DFT results

| Formula | Space group | System | Method | Remark | ⁶³Cu quadrupole coupling constant CQ [MHz] | EFG asymmetry parameter η |
|---|---|---|---|---|---|---|
| monoclinic hafnium oxide | P2_1/c | Cu_i-Mg_Hf pair, charge 0, spin 1/2, about C1 symmetry, nucleus: Cu with 4 O at 1.90 to 1.95 Å, 1 Mg at 2.46 Å and 1 Hf at 2.65 Å, part of the defect and with the most spin | HSE06 | not checked against measurements | 40.0 | 0.09 |